[PBEsol on HSE06 geometries] a-ZrO2 on a-Al2O3, interstitial H (charge +1; at the interface; nearest its centre are H at 0.0 Å, O at 1.0 Å and O at 2.2 Å) in a stack (remark: atoms' shifts narrowly missed their lab check; one small model of the interface): defect-induced initial-state O 1s core-level shift for one atom 1.0 Å from the defect center = 1.61 eV, defect-induced initial-state O 1s core-level shift for one atom 2.2 Å from the defect center = 0.25 eV, defect-induced initial-state O 1s core-level shift for one atom 2.5 Å from the defect center = 0.37 eV, defect-induced initial-state Al 2p core-level shift for one atom 2.6 Å from the defect center = 0.21 eV, defect-induced initial-state Zr 3d core-level shift for one atom 2.7 Å from the defect center = 0.27 eV, defect-induced O 1s core-level binding energy shift (initial-state approximation, mean of 2 atoms at 2.7 Å from the defect centre, lower-valued of 2 groups there) = 0.27 eV
[non-spin-polarized r2SCAN+rVV10//rev-vdW-DF2 in VASP] reaction cyclo[CCHCHCHCH]* → cyclo[CCCHCHCH]* + H* on Al3Sc(111) (remark: the same calculation in rev-vdW-DF2 missed its lab check; these minima needn't be the lowest): forward reaction barrier relative to the local minimum directly before the TS = 1.303 eV, reverse activation energy relative to the adjacent product-side local minimum = 1.322 eV
[ωB97M-V//r2SCAN+rVV10] fluorinated (-111) facet of m-HfO2 carrying 18.3 F per square nanometre, reaction Hf(CH3COO)* + F* + CH3COOH(g) → Hf(CH3COO)2* + HF(g) at a top Hf atom (originally bonded to already come out onto the surface, 6.3 Å from its site, and has 6 F), rebuilt surface structure, A_cell = 1.31 nm² (remark: not checked against measurements; a state may be metastable; crowded by its periodic images; the surface has many rebuilt forms, and lower ones may exist; the surface is metastable, as it has a lower form): ΔE of ligand uptake = -0.58 eV
[optB88-vdW//rev-vdW-DF2] H-transfer step from adsorbed CH3C(CH3)OH to the Rh(111) surface, CH3C(CH3)OH* → CH3C(CH2)OH* + H* (remark: the same calculation in rev-vdW-DF2 missed its lab check): activation barrier relative to the adsorbed reactant = 0.63 eV